First-principles data

crystal; symmetry; system; theory; result
rhombohedral NbZr4C5; R-3m, #166; -; WC; density of states within about 0.4 eV of the Fermi level 0.237 states/eV per atom
tetragonal Cd3BeTe4; I-42m, #121; (100)-oriented surface, slab thickness = 15.7 Å; HSEsol; ionization potential 5.96 eV